Q: What does r²SCAN give for tetragonal CaCu8P4 (I4/m)?
A: The average Bader charge of Ca is 1.52 e, the average Bader charge of Cu is 0.23 e and the average Bader charge of P is -0.85 e.

Q: What does r²SCAN+U give for cubic NdCu3Ru4O12 (Im-3)?
A: The average Bader charge of Nd is 2.22 e, the average Bader charge of Cu is 1.15 e, the average Bader charge of Ru is 1.80 e and the average Bader charge of O is -1.07 e.

Q: What does r²SCAN give for alpha-Ta5Si3 (I4/mcm)?
A: The average Bader charge of Ta is 0.78 e and the average Bader charge of Si is -1.29 e.

Q: What does r²SCAN give for tetragonal YAgOTe (P4/nmm)?
A: The average Bader charge of Ag is 0.17 e, the average Bader charge of Y is 2.14 e, the average Bader charge of O is -1.44 e and the average Bader charge of Te is -0.87 e.

Q: What does r²SCAN give for orthorhombic Sc2NiRhAl4 (Amm2)?
A: The average Bader charge of Sc is 1.55 e, the average Bader charge of Ni is -3.20 e, the average Bader charge of Rh is -3.81 e and the average Bader charge of Al is 0.98 e.

Q: What does r²SCAN give for tetragonal Rb2PdF4 (P4/mmm)?
A: The average Bader charge of Rb is 0.91 e, the average Bader charge of Pd is 1.02 e and the average Bader charge of F is -0.71 e.

Task: estimate the r²SCAN+rVV10 result for tetragonal Tc(CO)3(OH)·H2O (I-4).
Answer: average Bader charge of Tc 1.42 e, average Bader charge of H 0.63 e, average Bader charge of C 0.93 e and average Bader charge of O -1.22 e

Task: estimate the r²SCAN result for SrCu4Ag (Cmmm).
Answer: average Bader charge of Sr 1.37 e, average Bader charge of Cu -0.23 e and average Bader charge of Ag -0.44 e